MEAM (force field) run on orthorhombic CoMnNi₄ [Pmm2], under 5 GPa finished: min. optical phonon freq. at Γ (imag. as negative) = 111.0 1/cm
DFT-PBEsol run on tetragonal Mg₂PdPt [P4/mmm] finished: electronic DOS in a window of about ±0.2 eV centered on the Fermi energy = 0.218 states/eV per atom, mean Fermi velocity ⟨vF⟩ = 11.11 10⁵ m/s, GH = 53.25 GPa, Hill-averaged Young's modulus = 139.2 GPa, C11 = 194.6 GPa, C12 = 66.63 GPa